DFT results

- Mo_1 on clean RuAl(110): transition-state theory on RPBE with rev-vdW-DF2's prefactor (remark: the same calculation in r2SCAN+rVV10 missed its lab check on barriers) hopping rate per path in the easiest direction at 25 °C 6.8e-10 s⁻¹, hopping rate per path in the easiest direction at 100 °C 1.6e-05 s⁻¹, hopping rate per path in the easiest direction at 250 °C 1.5 s⁻¹, hopping rate per path in the easiest direction at 400 °C 900 s⁻¹
- O-precovered Ru(0001) (9.8 O per nm²) with adsorbed CH2C(C)CHC, A = 1.02 nm²: RPBE//rev-vdW-DF2 (remark: the same calculation in rev-vdW-DF2 missed its lab check on clean surfaces; the layer rearranges into a higher form than its reference, and a lower one may exist) E_f (vs. CH4(g), H2(g)) 8.35 eV, ΔE_ads relative to the clean surface (positive = weaker adsorption) 2.24 eV
- gaseous Sn(OAc)2, name: bis(acetato)tin: PBE0-D3(BJ)//ωB97X-D3(BJ) (remark: not checked against measurements) vertical IE 9.04 eV, adiabatic ionization energy (AIE) 8.60 eV, EA (adiabatic, to the rearranged anion) 0.76 eV, vertical detachment energy of the rearranged anion 1.78 eV
- gallium(III) nitride, V_Ga-F_N associate, charge 0, spin 1/2, about C1 symmetry, nucleus: Ga with 4 N at 1.94 to 1.95 Å, 4.74 Å from the atom with the most spin: HSE06 (remark: rough, as it's sensitive to the k-mesh; the isotropic part lacks core polarization) ⁶⁹Ga isotropic hyperfine coupling 6.35 MHz, ⁶⁹Ga anisotropic hyperfine parameter b (A∥ = a + 2b) 1.72 MHz
- substrate-free HfO2 film with a thickness of 12 cation layers, cut parallel to the (001) plane of the polar Pca21 crystal, polar c axis, bare surfaces, positive and negative faces defined by the polarization before relaxation: r2SCAN+rVV10 (remark: not checked against measurements; the film left that phase as it relaxed, and what it became depends on the search; the phase may yet survive in DFT; a lower form may have been missed) ECN of cation layer 7 from the P+ surface 6.7, ECN of cation layer 8 from the P+ surface 6.7, ECN of cation layer 9 from the P+ surface 6.6, ECN of cation layer 10 from the P+ surface 6.4, ECN of cation layer 11 from the P+ surface 5.9, ECN of cation layer 12 from the P+ surface 4.7
- bare platinum(111), reaction AcOH → C2H3O2* + H* (by C-H scission; AcOH = acetic acid), supercell area of 1.07 nm²: RPBE//r2SCAN+rVV10 (remark: r2SCAN+rVV10 missed its lab check on barriers; its electronic state is in doubt) ΔE‡ (from the adsorbed state) 1.37 eV, TS energy relative to separated reactants 1.44 eV
- wurtzite Al0.75Sc0.25N with Zr on 6.25% of the cation sites and compensating vacancies on 2.08% of the cation sites, (0001) film at +1% biaxial strain, one quasi-random Al32Sc12Zr3N48 cell, single domain: r2SCAN+rVV10 (remark: not checked against measurements) piezoelectric modulus e33 2.93 C m⁻², piezoelectric modulus e31 -0.64 C m⁻², piezoelectric modulus e15 -0.15 C m⁻², effective e31 of a clamped film -2.47 C m⁻²
- 7-layer MoSe2 slab with the stacking sequence AbA-BcB-CaC-AbA-BcB-CaC-AbA, stacking listed bottom to top, anions in uppercase: LDA (remark: not checked against measurements) lattice constant a (taken from the isolated layer and kept fixed) 3.244 Å, electrostatic potential offset between vacuum plateaus (top minus bottom) -416.2 mV, 2D sheet polarization normal to the plane (positive toward the top) -3.685 pC/m
- gas-phase reaction BH2(NEt2) → BH2(NHEt) + C2H4: ωB97M(2)//PBE0-D3(BJ) (remark: not checked against measurements) 298 K reaction enthalpy 80.8 kJ mol⁻¹
- one Cs atom on free-standing monolayer 1H-MoS2 with O in place of one S of the upper face, at the transition state for passing through: r2SCAN+rVV10 Δz from the sheet mid-plane (positive upward) -0.17 Å, q_Bader(Cs) 0.65 e, Hirshfeld magnetic moment of Cs 0.07 μB, M_tot 1 μB, minimum Cs–O separation 2.36 Å, minimum Cs–Mo separation 2.45 Å
- Au adatom defect on a suspended 1T-SnS2 monolayer: rev-vdW-DF2 favored charge state with the Fermi energy at the gap centre 1 e
- amorphous TiO2 film surface with an areal OH density of 4.1/nm², H2 adsorbed on a full inhibitor layer of acetylacetone (enol) (bound by Hacac + OH* → C5H7O2* + H2O; 2.0 per nm²), supercell area of 1.46 nm²: HSE06-D3(BJ)//r2SCAN+rVV10 (remark: r2SCAN+rVV10 missed its lab check on layers' densities and losses; one patch of a glass that a learned potential made) molecular adsorption energy, E(surface + molecule) − E(surface) − E(molecule) -0.15 eV